{"compound": "GaAs (F-43m) with Ca on 3.12% of the Ga sites (6.9×10²⁰ cm⁻³)", "system": "periodic array of neutral dopants, at the undoped r2SCAN lattice", "method": "r²SCAN", "mean normal strain (εxx + εyy + εzz)/3 on freeing the cell [%]": 0.507, "relative change in lattice parameter per unit dopant concentration [Å^3]": 7.38}
{"compound": "a 3-atom Sn cluster on bare Ge(100), with buckled dimers (p(2×2))", "system": "lowest heaped or upright form", "method": "r²SCAN+rVV10", "minimum Sn–Sn distance within the cluster [angstrom]": 2.81, "shortest bond length to surface Ge [angstrom]": 2.63, "Q_Bader of the cluster [e]": 0.40, "net Hirshfeld spin moment of the cluster [μ_B]": 0.0, "cluster–substrate binding energy excluding the relaxation of the detached cluster (positive = bound) [eV]": 3.34}
{"compound": "m-HfO2", "system": "substitutional Ir on the Hf site, charge -2, spin 1/2, about C1 symmetry, nucleus: O with 3 Hf at 2.04 to 2.13 Å, 3.03 Å from the atom with the most spin", "method": "r²SCAN on HSE06 geometries", "remark": "this charge is never the stable one", "N↑ − N↓ in the atom's Voronoi cell [electrons]": 0.010}
{"compound": "pristine copper (111) substrate", "system": "surface Cu atom (bonded to 9 Cu, and to C of the adsorbate; 0.2 Å above the adsorbate-free surface's top heavy atom; one of 2 alike) beside the adsorbed product of the step W(CO)6 → W(CO)5* + CO*, adsorbate coverage of 1.14 per nm²", "method": "r²SCAN on r²SCAN+rVV10 geometries", "remark": "the product may have lower forms", "Bader atomic charge q(Cu) in the electronic ground state [e]": 0.06, "Bader charge of Cu with the core hole (hole charge included) [e]": 0.55}